Calculated properties

compound & space group & system & method & remark & result \\
\hline
indium aluminum nitride (InAl$_2$N$_3$) & P3m1 & under uniaxial strain of -3% in the [1-100] direction & GGA-PBEsol & - & unit-cell parameter a 3.180 Å; c 15.97 Å; crystal density 4.905 g/cm3; average nearest-neighbor distance ⟨d$_{NN}$⟩ 1.933 Å; min. Al–1NN distance 1.871 Å; maximum first-shell Al–neighbour separation r$_{max}$ 1.949 Å \\
α-MgCl2 & R-3m & +2.4% biaxial strain in the (0001) plane & r2SCAN+D4 & without LO-TO splitting & ω$_{max}$(Γ) 330 1/cm \\
LuYAu$_6$ intermetallic & R-3m & - & GGA-PBEsol & - & crystal density 15.63 g/cm3; average nearest-neighbor distance ⟨d$_{NN}$⟩ 2.901 Å; unit-cell parameter a 4.769 Å; c 23.39 Å; mean first-shell distance at the Au site 3.008 Å \\
cobalt boride (Co$_4$B$_3$) & C2/c & under uniaxial strain of -1.5% in the [010] direction & GGA-PBEsol & - & electronic DOS in a window of about ±0.4 eV centered on the Fermi energy 0.922 states/eV per atom; spin polarisation near the Fermi level -20.19 %; largest on-site spin moment 0.287 μB; strain energy E$_s$ 1.701 meV/atom; uniaxial tensile stress (negative in compression) -4.418 GPa \\
KH$_2$PO$_3$Te & Cm & - & GGA-PBEsol & - & computed band gap E$_g$ 2.94 eV \\
Sn3Se2Te & P-3m1 & - & PET-OMat-S (machine-learned potential) & - & average volume per atom 29.4 A^3/atom \\
hafnium zirconium titanium nitride (HfZr$_6$TiN$_8$) & P2/m & - & GGA-PBE & doubtful: it includes the strain energy of another functional's geometry & formation energy per atom -1.71 eV atom⁻¹ \\
Ge$_2$SnSiO$_8$ & P1 & - & r²SCAN & - & computed direct band gap 4.037 eV \\
Pt$_3$PdGeSi$_3$ & Pm & - & GGA-PBE & doubtful: it includes the strain energy of another functional's geometry & formation energy per atom -0.55 eV atom⁻¹ \\
Pt4SiGe3 & Pm & - & GGA-PBEsol & - & average volume per atom 15.9 A^3/atom \\
HfSnO4 & Cmmm & -1.5% uniaxial strain along [010] & SCAN & - & average volume per atom 12.0 A^3/atom \\
vanadium sulfide (VS$_2$) & - & sheet & HSE & - & computed band gap E$_g$ 0.98 eV \\